crystal & space group & theory & theoretical band gap [eV] \\
\hline
triclinic Ca5 F38 Ge2 Ti5 & P-1, triclinic & r2SCAN+U & 4.72 \\
tetragonal Ag1 F4 Tl1 & I4_1/amd, tetragonal & r²SCAN & 0.00 \\
monoclinic Ca2 I5 In1 La2 & C2/m, monoclinic & HSE06 & 0.00 \\
trigonal Au1 Ba2 H3 & P-3m1, trigonal & HSE06 & 1.33 \\